* Sr2MgMoN4 in Pmmn: r²SCAN (remark: has imaginary modes) most imaginary phonon frequency -44 cm-1, highest phonon frequency 939 cm-1, highest longitudinal phonon frequency at gamma 939 cm-1
* Sr3AsN in Imma: r2SCAN+rVV10 (remark: has imaginary modes) most imaginary phonon frequency -38 cm-1, highest phonon frequency 438 cm-1, highest longitudinal phonon frequency at gamma 427 cm-1
* LaCuNb2O7Br in P4/mmm: r²SCAN (remark: has imaginary modes) most imaginary phonon frequency -106 cm-1, highest phonon frequency 1011 cm-1, highest longitudinal phonon frequency at gamma 1006 cm-1
* LaFeO2(O2) in P-1: r2SCAN+U (remark: has imaginary modes) most imaginary phonon frequency -98 cm-1, highest phonon frequency 850 cm-1